Compound, Symmetry, Case, Theory, Strain normal to the (001) plane [%]
γ-TiH, P4_2/mmc, +2.4% (001) biaxial strain, r²SCAN, -2.213
tetrataenite (FeNi), -, +0.75% (001) biaxial strain, GGA-PBEsol, -0.716
CuLi2NaO2, I4mm, -1.5% (001) biaxial strain, GGA-PBEsol, 1.097
Zr3NbO8, P-4m2, -2% (001) biaxial strain, GGA-PBEsol, 1.061
tetragonal WMgSr2O6, -, -3.6% (001) biaxial strain, GGA-PBE, 3.306
In2Sc3N5, I4/mmm, -2% (001) biaxial strain, GGA-PBEsol, 1.588
Sn4Au3InCu4, P4mm, +1.6% (001) biaxial strain, GGA-PBE, -1.312
Zn2GaNi, P4/mmm, +0.5% (001) biaxial strain, GGA-PBE, -0.590
HfTi3N4, P4/mmm, -1% biaxial strain in the (001) plane, GGA-PBE, 0.448
MnCo2Fe3, P4/mmm, -3% (001) biaxial strain, GGA-PBE, 3.926
RuFe, P4/nmm, +1.5% (001) biaxial strain, GGA-PBEsol, -1.827
PdCoFe2, P4/mmm, -4.5% (001) biaxial strain, GGA-PBE, 6.551
La2O2Te, I4/mmm, +1% (001) biaxial strain, GGA-PBE, -0.755
InCuF4, C2/m, -1.6% (001) biaxial strain, GGA-PBEsol, 0.997
AuCoMoTi, P4mm, +0.8% (001) biaxial strain, GGA-PBE, -0.922
Cu2SrO2, I4_1/amd, +1% (001) biaxial strain, GGA-PBE, -0.704
Li3Na2F5, I4/mmm, -1.5% (001) biaxial strain, GGA-PBEsol, 0.794
YPd3Ge, P4mm, +3% biaxial strain in the (001) plane, GGA-PBEsol, -3.230
tetragonal Ruddlesden-Popper Sr3Hf2O7, I4/mmm, -0.8% biaxial strain in the (001) plane, r²SCAN, 0.448
rutile WO2, -, +2.4% (001) biaxial strain, GGA-PBEsol, -1.253
Ba4RbSb3O, I4/mcm, -2% (001) biaxial strain, GGA-PBE, 1.242
Al5CuMoTa, P4/mmm, -3% (001) biaxial strain, r²SCAN, 1.375
Ruddlesden–Popper Nb2SrLi2O7, I4/mmm, +3% (001) biaxial strain, GGA-PBEsol, -3.764
Co3RhFe4, P4/mmm, -2.4% (001) biaxial strain, GGA-PBEsol, 3.520